Simulation summary

DFT (LDA) predicts that cubic intermetallic ScAgZn₂ (space group Fm-3m, No. 225) has a density of electronic states g(E) within roughly 0.2 eV on either side of the Fermi level of 0.387 states/eV per atom and an average Fermi velocity of 5.783 10⁵ m/s.
DFT-PBEsol predicts that a (001) thin film of intermetallic Mg₅TiIr₆ (~13 Å slab cut parallel to {110} of the cubic parent structure, with In occupying the outermost Mg sites) has a density of electronic states g(E) within roughly 0.2 eV on either side of the Fermi level of 0.505 states/eV per atom.
hybrid DFT (HSE06) gives a (001) thin film of nickel hafnium arsenide (NiHfAs₂) (around 13 Å in thickness, indices relative to the ordered structure's axes, outermost As exchanged for Sb) a density of electronic states g(E) within roughly 0.2 eV on either side of the Fermi level of 0.282 states/eV per atom.
DFT (r2SCAN) predicts that a (100) thin film of intermetallic Mg₂Ag₂In (around 8 Å in thickness, indices relative to the ordered structure's axes, outermost Ag exchanged for Au) has a density of electronic states g(E) within roughly 0.2 eV on either side of the Fermi level of 0.370 states/eV per atom.
SOGGA predicts that a (101)-oriented tetragonal intermetallic MgHf₄Zr₅ surface (space group P4/mmm, No. 123) (9.3 Å thick layer) has a density of electronic states g(E) within roughly 0.2 eV on either side of the Fermi level of 1.468 states/eV per atom.
mTASK predicts that a (110) thin film of hafnium titanium selenide (HfTi₂Se) (slab thickness of about 10 Å, surface indexed in the ordered cell) has a density of electronic states g(E) within roughly 0.2 eV on either side of the Fermi level of 0.510 states/eV per atom.
EV93 predicts that the (101) surface of Nb5IrRh4 (space group P4/mmm) (8.4 Å film) (remark: doubtful) has a density of electronic states g(E) within roughly 0.2 eV on either side of the Fermi level of 0.956 states/eV per atom.
r2SCAN+rVV10 gives the (100) face of tetragonal lanthanum cobalt telluride (La₄CoTe₂) (space group I4/mmm, No. 139) (4.8 Å thick layer) a density of electronic states g(E) within roughly 0.2 eV on either side of the Fermi level of 1.146 states/eV per atom.
r2SCAN+D3(BJ)-ATM gives the (001) surface of TiNb10 (space group C2/m) (12.3 Å film) a density of electronic states g(E) within roughly 0.2 eV on either side of the Fermi level of 1.325 states/eV per atom.
BEEF-vdW gives cubic potassium vanadium bromide (K₂VBr₆) (space group Fm-3m, No. 225) a density of electronic states g(E) within roughly 0.2 eV on either side of the Fermi level of 0.724 states/eV per atom, an electron spin polarization in an energy window around EF of 99.99 % and a largest local magnetic moment (spin contribution) of 1.131 μ_B.
DFT (r2SCAN) predicts that the (001) face of tetragonal vanadium palladium nickel germanide (VPd₂NiGe₂) (space group P-4m2, No. 115) (13.3 Å thick layer) has a density of electronic states g(E) within roughly 0.2 eV on either side of the Fermi level of 0.522 states/eV per atom, an electron spin polarization in an energy window around EF of -30.66 % and a largest local magnetic moment (spin contribution) of 1.821 μ_B.
DFT (r2SCAN) gives the (10-10) surface of Sc2Co3Al (space group P63/mmc) (8.7 Å film) (remark: doubtful) a density of electronic states g(E) within roughly 0.2 eV on either side of the Fermi level of 0.760 states/eV per atom and an electron spin polarization in an energy window around EF of -23.09 %.
HSE12s+SOC predicts that the (010) face of orthorhombic yttrium tantalum nitride (YTaN₂) (space group Pnma, No. 62) (6.4 Å thick layer) has a density of electronic states g(E) within roughly 0.2 eV on either side of the Fermi level of 0.396 states/eV per atom.
DFT-PBEsol predicts that a (100)-oriented tetragonal BiCY₃ surface (space group P4/mbm, No. 127) (10.3 Å thick layer) has a density of electronic states g(E) within roughly 0.2 eV on either side of the Fermi level of 0.858 states/eV per atom.
DFT (LDA) predicts that tetragonal intermetallic V₅Al₄ (space group I4/mmm, No. 139) has a density of electronic states g(E) within roughly 0.2 eV on either side of the Fermi level of 0.590 states/eV per atom.
DFT (LDA) gives a (11-20)-oriented rhombohedral intermetallic Ti₂Mo₃ surface (space group R-3m, No. 166) (13.2 Å thick layer) a density of electronic states g(E) within roughly 0.2 eV on either side of the Fermi level of 1.041 states/eV per atom.
DFT-PBEsol gives a (110)-oriented tetragonal intermetallic Ru₂PtNiAl₄ surface (space group P4mm, No. 99) (10.6 Å thick layer) a density of electronic states g(E) within roughly 0.2 eV on either side of the Fermi level of 0.542 states/eV per atom.
vdW-DF-C09 predicts that tetragonal intermetallic Mg₄ZnGa (space group P4/mmm, No. 123) has a density of electronic states g(E) within roughly 0.2 eV on either side of the Fermi level of 0.375 states/eV per atom.
DFT-PBEsol gives a (10-10) thin film of intermetallic Y₃NiIn₅ (around 13 Å in thickness, indices relative to the ordered structure's axes, outermost In exchanged for Cd) a density of electronic states g(E) within roughly 0.2 eV on either side of the Fermi level of 0.649 states/eV per atom.
hybrid DFT (HSE06) predicts that a (100) thin film of nickel germanide (Ni₅Ge) (ca. 11 Å thick, outermost nickel exchanged for platinum) has a density of electronic states g(E) within roughly 0.2 eV on either side of the Fermi level of 0.279 states/eV per atom, an electron spin polarization in an energy window around EF of -12.69 % and a largest local magnetic moment (spin contribution) of 1.067 μ_B.
DFT (r2SCAN) predicts that a (110)-oriented tetragonal intermetallic Hf₂FeCu surface (space group P4/mmm, No. 123) (8.8 Å thick layer) has a density of electronic states g(E) within roughly 0.2 eV on either side of the Fermi level of 0.740 states/eV per atom, an electron spin polarization in an energy window around EF of -17.56 % and a largest local magnetic moment (spin contribution) of 1.702 μ_B.
HISS predicts that a (100) film of HfZrTa2Si2 (about 8 Å thick, with V for the outermost Ta) has a density of electronic states g(E) within roughly 0.2 eV on either side of the Fermi level of 0.856 states/eV per atom.
DFT (r2SCAN) predicts that a (11-20)-oriented trigonal intermetallic NiCu₅ surface (space group P-3m1, No. 164) (5.0 Å thick layer) has a density of electronic states g(E) within roughly 0.2 eV on either side of the Fermi level of 0.455 states/eV per atom, an electron spin polarization in an energy window around EF of -21.96 % and a largest local magnetic moment (spin contribution) of 0.727 μ_B.
hybrid DFT (HSE06) predicts that the (100) face of tetragonal vanadium nitride (V₈N) (space group P4₂/mnm, No. 136) (8.6 Å thick layer) has a density of electronic states g(E) within roughly 0.2 eV on either side of the Fermi level of 0.606 states/eV per atom.
r2SCAN+rVV10 gives the (100) face of orthorhombic lutetium cobalt hydride (LuCoH₃) (space group Cmcm, No. 63) (5.3 Å thick layer) a density of electronic states g(E) within roughly 0.2 eV on either side of the Fermi level of 0.188 states/eV per atom and a largest local magnetic moment (spin contribution) of 1.322 μ_B.
r2SCAN+D3(BJ) gives a (10-10)-oriented trigonal intermetallic TiNb₂Ru₃ surface (space group P-3m1, No. 164) (11.4 Å thick layer) a density of electronic states g(E) within roughly 0.2 eV on either side of the Fermi level of 0.736 states/eV per atom.
DFT-PBEsol gives Ta3Mo (space group Fm-3m) a density of electronic states g(E) within roughly 0.2 eV on either side of the Fermi level of 1.045 states/eV per atom and an average Fermi velocity of 6.214 10⁵ m/s.
DFT-PBEsol predicts that a (110)-oriented tetragonal intermetallic FeRhAl₂ surface (space group P4/mmm, No. 123) (6.2 Å thick layer) has a density of electronic states g(E) within roughly 0.2 eV on either side of the Fermi level of 0.779 states/eV per atom, an electron spin polarization in an energy window around EF of -58.21 % and a largest local magnetic moment (spin contribution) of 1.865 μ_B.
DFT-PBEsol gives the (001) face of tetragonal nickel telluride (Ni₈Te) (space group I4/mmm, No. 139) (7.2 Å thick layer) a density of electronic states g(E) within roughly 0.2 eV on either side of the Fermi level of 1.509 states/eV per atom, an electron spin polarization in an energy window around EF of -57.04 % and a largest local magnetic moment (spin contribution) of 0.457 μ_B.
HISS gives a (010)-oriented orthorhombic intermetallic NiAgIn₂ surface (space group Imm2, No. 44) (8.6 Å thick layer) (remark: doubtful: the cells may differ in a second way, such as a distortion that only some of them made, so their differences needn't come from the stated change) a density of electronic states g(E) within roughly 0.2 eV on either side of the Fermi level of 0.367 states/eV per atom.
r2SCAN+SOC gives the (100) surface of Ir5Rh4 (space group I4/mmm) (16.1 Å film) a density of electronic states g(E) within roughly 0.2 eV on either side of the Fermi level of 1.130 states/eV per atom.
DFT-PBEsol gives a (10-10)-oriented hexagonal intermetallic FeNi₂ surface (space group P-62m, No. 189) (11.7 Å thick layer) a density of electronic states g(E) within roughly 0.2 eV on either side of the Fermi level of 0.982 states/eV per atom, an electron spin polarization in an energy window around EF of -62.88 % and a largest local magnetic moment (spin contribution) of 2.851 μ_B.